First-principles data

## Ti3Mo2Ni (No. 123), neutral Ni monovacancy (VNi), 24-atom cell
DFT-PBEsol results
electronic density of states near the Fermi level (within about 0.4 eV): 1.174 states/eV per atom

## La2Pd3AuAs4 (P-4m2), neutral Pd vacancy (5-fold site), 30-atom cell
hybrid DFT (HSE06) results
electronic density of states near the Fermi level (within about 0.4 eV): 0.312 states/eV per atom

## Sc2PdCu2 (P4/mbm)
DFT (r2SCAN) results
electronic density of states near the Fermi level (within about 0.4 eV): 0.730 states/eV per atom

## Sc3SiC (No. 221), neutral C monovacancy (VC), 35-atom cell
DFT (r2SCAN) results
electronic density of states near the Fermi level (within about 0.4 eV): 0.578 states/eV per atom

## Ba2Mg4Sn3Ge (No. 115), neutral Sn monovacancy (VSn) (5-fold site), 30-atom cell
DFT (r2SCAN) results
electronic density of states near the Fermi level (within about 0.4 eV): 0.178 states/eV per atom

## Zr2TiIn (No. 123), Nb at the Zr position (NbZr), 1 in 16
GAM results
electronic density of states near the Fermi level (within about 0.4 eV): 1.189 states/eV per atom

## Ni3ZnC (Pm-3m), Si substituting for C, 1 in 8
DFT (LDA) results
electronic density of states near the Fermi level (within about 0.4 eV): 0.544 states/eV per atom

## YRh4Si2 (P42/mnm), Al substituting for Si, 1 in 8
DFT (r2SCAN) results
electronic density of states near the Fermi level (within about 0.4 eV): 0.620 states/eV per atom

## HfIrRh2 (No. 123), neutral Rh on the Hf site (RhHf), 32-atom cell
r2SCAN+D3(BJ)-ATM results
electronic density of states near the Fermi level (within about 0.4 eV): 0.774 states/eV per atom

## HfZr2O (Pnna)
HISS results
electronic density of states near the Fermi level (within about 0.4 eV): 0.334 states/eV per atom

## Heusler ScPd2Sn (No. 225)
DFT (LDA) results
electronic density of states near the Fermi level (within about 0.4 eV): 0.489 states/eV per atom

## CuGeAsSe (No. 160)
optB86b-vdW results
electronic density of states near the Fermi level (within about 0.4 eV): 0.195 states/eV per atom

## La2Cu4Ge3As (No. 99), Zn at the Ge position (ZnGe) (site 1 of 3), 1 in 9
r2SCAN+SOC results
electronic density of states near the Fermi level (within about 0.4 eV): 0.279 states/eV per atom

## cubic rhenium trioxide, H at the O position (HO), 1 in 24
DFT-PBEsol results
electronic density of states near the Fermi level (within about 0.4 eV): 0.229 states/eV per atom

## Hf2Zr4Nb2CN7 (Cm), far pair
HISS results
electronic density of states near the Fermi level (within about 0.4 eV): 0.287 states/eV per atom

## Nb2Al3 (Fdd2)
DFT-PBEsol results
electronic density of states near the Fermi level (within about 0.4 eV): 0.552 states/eV per atom